Calculated properties

Q: What does r2SCAN give for tetragonal ordered InZr0.5Ti0.5 (#99)?
A: The resistivity–mean free path product in the basal plane is 12.01 10⁻¹⁶ Ω m² and the bulk resistivity × MFP, c direction is 19.12 10⁻¹⁶ Ω m².

Q: What does MEAM (force field) give for FeMn4 (I4/m) (remark: not the ground state)?
A: The bulk modulus K is 140 GPa.

Q: What does GW (G₀W₀@PBE) give for Ca2PbWO6 (C2/m)?
A: The calculated bandgap is 2.8 eV.

Q: What does PBEsol give for orthorhombic LiHTe (#40)?
A: The cell volume per atom is 22 A^3/atom.

Task: estimate the HSE06 result for rhombohedral indium lead antimonide (InPbSb2) (#166) (remark: without LO-TO splitting).
Answer: ω_max(Γ) 106 cm-1

Task: estimate the r2SCAN result for AgCuZn2 (Pmm2).
Answer: density of states within about 0.2 eV of the Fermi energy 0.246 states/eV per atom, average Fermi velocity 12.37 10⁵ m/s, Drude plasma energy ħω_p averaged over directions 9.157 eV and ⟨ρλ⟩ (orientational average) 8.030 10⁻¹⁶ Ω m²

Task: estimate the WC result for rhombohedral Nb-Ru compound Nb4Ru (#166).
Answer: density of states within about 0.4 eV of the Fermi energy 0.697 states/eV per atom

Q: What does r2SCAN give for monoclinic tin lead germanide (SnPb3Ge8) (#8)?
A: The bulk modulus K is 50 GPa.

Task: estimate the HSE06 result for TaMo3 (Fm-3m).
Answer: cell volume per atom 16 A^3/atom

Task: estimate the HSE06 result for tetragonal Ni-Al compound NiAl2 (#140).
Answer: density of states within about 0.2 eV of the Fermi energy 0.278 states/eV per atom

Task: estimate the SevenNet-0 (machine-learned potential) result for NaSe3 (Imm2).
Answer: E_f -0.4 eV per atom

Q: What does MACE-MPA-0 (machine-learned potential) give for NiAuBi3 (P21/m) (+4.5% shear strain between [010] and [001])?
A: The lowest Γ-point phonon frequency excluding acoustic modes (imaginary reported as negative) is 29.64 cm-1.

Q: What does HSE06 give for orthorhombic Ca-Pd-Cu-Al compound Ca2PdCuAl4 (#38)?
A: The density of states within about 0.2 eV of the Fermi energy is 0.315 states/eV per atom.

Q: What does PBEsol+SOC give for tetragonal ordered Ta0.5Nb0.5Ir2Al3 (#139)?
A: The density of states within about 0.4 eV of the Fermi energy is 0.279 states/eV per atom.

Q: What does HSE03 give for cubic HfZr3CN3 (#221)?
A: The bulk modulus K is 268 GPa.

Q: What does SCAN give for Cr3Al (Pm-3n) (on the lattice of Cr3Si)?
A: The magnetic moment is 0.0 Bohr magnetons per atom.

Q: What does r2SCAN+D4 give for Ca4SSe3 (Cmmm)?
A: The average high-frequency dielectric constant is 4.963 and the long-wavelength refractive index n_∞ averaged over polarisation directions is 2.228.

Task: estimate the RS-DDH result for BaZnBO3F (P-6) (+3% biaxial strain in the (11-20) plane).
Answer: calculated direct gap E_g,dir 7.354 eV

Q: What does PBEsol give for Nb2WMo (P4mm)?
A: The calculated bandgap is 0.0 eV.

Task: estimate the PBEsol result for tetragonal ordered Ge0.2Si0.8 (#119).
Answer: lowest Γ-point phonon frequency excluding acoustic modes (imaginary reported as negative) 81.89 cm-1

Q: What does r2SCAN give for orthorhombic CdB2C2 (#58)?
A: The D_calc is 4.831 g cm⁻³, the avg. NN distance r_NN is 1.772 angstrom, the lattice parameter a is 4.669 angstrom, the lattice parameter b is 8.391 angstrom, the length of lattice vector c is 2.773 angstrom and the avg. distance from Cd to its 12 NNs is 2.624 angstrom.

Q: What does HISS give for CaFe2Al3 (P4/mmm)?
A: The lowest Γ-point phonon frequency excluding acoustic modes (imaginary reported as negative) is 119.5 cm-1.

Task: estimate the optB86b-vdW result for hexagonal CdSe.
Answer: calculated direct gap E_g,dir 0.480 eV
As measured, it has a band gap of 1.74 eV (α, 298 K).

Task: estimate the HSE06 result for orthorhombic molybdenum vanadium tantalum carbide (MoV2TaC4) (#25).
Answer: density of states within about 0.2 eV of the Fermi energy 0.348 states/eV per atom